SevenNet-l3i5 (machine-learned potential) gives YLuZnIn intermetallic in I4/mmm (remark: doubtful: it relaxed to a cell whose proportions differ from the given one's by over 8%) an E_form of -0.4 eV atom⁻¹.
HSE06 hybrid DFT gives PbGeTe₃ in P3̄1m (remark: doubtful: it includes the strain energy of another functional's geometry) an E_form of -0.1 eV atom⁻¹.
DFT (PBEsol) predicts that beryllium mercury zinc selenide (Be₃Hg₂ZnSe₆) in P3m1 has an E_form of -0.5 eV atom⁻¹.
SevenNet-l3i5 (machine-learned potential) predicts that Ag2BaSrSb2 in P-4m2 has an E_form of -0.5 eV atom⁻¹.
r2SCAN-L predicts that BaPH in R3m has an E_form of -0.9 eV atom⁻¹.
DFT (PBEsol) predicts that Ga₅P₂As₂Sb in R3m has an E_form of -0.3 eV atom⁻¹.
mBEEF predicts that strontium cadmium antimonide (Sr₂CdSb₂) in Cmc2₁ has an E_form of -0.9 eV atom⁻¹.
r2SCAN meta-GGA gives ZrSi₃C₄ in R3m an E_form of -0.2 eV atom⁻¹.
rSCAN predicts that L12 Pt₃Cu has an E_form of -0.1 eV atom⁻¹.
PET-OMAD-S (machine-learned potential) gives Ca₂Rh₂Mg intermetallic in Immm an E_form of -0.4 eV atom⁻¹.
DFT (PBEsol) gives LaZnGa3 in I4mm an E_form of -0.6 eV atom⁻¹.
RPA@r2SCAN gives RuPt2 in I4/mmm an E_form of 0.1 eV atom⁻¹.